Within LDA, Ta3NbN4O4 (C2, #5) (remark: doubtful: it includes the strain energy of another functional's geometry) is found to have an energy of mixing from TaNO and NbNO in the I41md structure of 0.063 meV/atom.